DFT results

According to transition-state theory on optB88-vdW//r2SCAN+rVV10, HfCl4 adsorbed on a full inhibitor layer of methanesulfonic acid (bound by MeSO3H + OH* → CH3SO3* + H2O; 3.4 per nm²), less one molecule per cell, on amorphous SiO2 with 4.1 OH per 100 Å² of surface (1.45 nm² supercell, gas pressure 10 Pa) (remark: not checked against measurements; one patch of a glass that a learned potential made; the slab has a lower form; with estimated vibrations) has a log10 of the equilibrium fractional coverage by the intact molecule, ignoring reactions (250 °C) of -2.7. At the transition-state theory on rev-vdW-DF2//r2SCAN+rVV10 level, tetrakis(dimethylamido)hafnium adsorbed on a full inhibitor layer of bis(dimethylamino)dimethylsilane (bound by SiMe2(NMe2)2 + H* → SiC4H12N* + C2H7N; 2.0 per nm²), less one molecule per cell, on β-Si3N4(0001) with 6.0 OH and 6.0 NH per nm² (1.50 nm² cell, gas at 10 Pa) (remark: not checked against measurements; the slab has a lower form; with estimated vibrations) shows a log10 of the equilibrium fractional coverage by the intact molecule, ignoring reactions (250 °C) of -6.3.